When the (112) surface plane of AgBa8F8Li3Na4Te8 (P-42m) is calculated with r2SCAN+rVV10, the surface energy σ is 0.59 J/m2.
When sodium tantalum niobium sulfide (NaTa6Nb4S4) (P4/mmm) is calculated with DFT (r2SCAN), the mean atomic volume is 18.9 A^3/atom.